First-principles data

Within r2SCAN, amorphous In-Sn-Zn-O (In:Sn:Zn = 1:1:1) (remark: a learned potential made the glass) is found to have a mean In-O bond length of 2.192 Å, a mean Sn-O bond length of 2.079 Å and a mean Zn-O bond length of 2.036 Å.